Simulation summary

With ωB97X-D3(BJ), we obtain for the MoHI3···Al(CH3)2I product complex formed by gas-phase ligand exchange between MoI4 and AlH(CH3)2 (triplet) a r(Mo–I) of the scissile bond of 2.76 Å, a Mo–I Mayer BO (bond cleaved in the reaction) of 0.73, a r(Al–H) of the scissile bond of 4.60 Å, an Al–H Mayer BO (bond cleaved in the reaction) of 0.00, a Mo–H separation for the bond created by the reaction of 1.66 Å and a Mayer bond order of the Mo–H bond formed in the reaction of 0.95.
Calculations on SiH2I2 adsorbed on bare TiN(100) (1.16 nm² cell) with transition-state theory on rev-vdW-DF2//r²SCAN+rVV10 (remark: not checked against measurements) yield an Arrhenius E_des for intact molecular desorption at 250 °C of 2.10 eV, a log10(k_des/s⁻¹) for molecular desorption at 150 °C of -8.5, a log10(k_des/s⁻¹) for molecular desorption at 250 °C of -3.7, a log10(k_des/s⁻¹) for molecular desorption at 350 °C of -0.4 and a log10(k_des/s⁻¹) for molecular desorption at 450 °C of 1.9.